Calculated properties

PdSr2(100) slab (No. 140), d_slab = 7.4 Å by HISS (remark: doubtful: it includes the strain energy of another functional's geometry) => specific surface energy 0.26 J m-2
BeO (F-43m), (110) surface, 13.4 Å film by DFT-HSE06 => specific surface energy 1.52 J m-2
AgCsBr2(001) slab (No. 129), d_slab = 10.1 Å by MS-B86bl => specific surface energy 0.03 J m-2
CoSc4(101) slab (No. 87), d_slab = 5.9 Å by DFT-PBEsol => specific surface energy 1.23 J m-2
ilmenite-type SnCaO3(10-11) slab, d_slab = 4.5 Å by rigid-ion Morse (force field) => specific surface energy 1.09 J m-2
Co6Mn5Si(001) slab (No. 71), d_slab = 5.9 Å by DFT-PBEsol => specific surface energy 2.90 J m-2
Zn3NiZr4(110) slab (No. 123), d_slab = 6.9 Å by HISS (remark: doubtful: it includes the strain energy of another functional's geometry) => specific surface energy 1.83 J m-2
SnCo2Ti(110) slab (No. 123), d_slab = 8.7 Å by DFT (LDA) (remark: doubtful: it includes the strain energy of another functional's geometry) => specific surface energy 1.37 J m-2